formula & space group & theory & B0 [GPa] \\
\hline
ordered AlSb₀.₅As₀.₅ & I4̄2d, #122 & r²SCAN & 65 \\
LiNbO3-type ULiO₃ & - & r2SCAN+U & 92 \\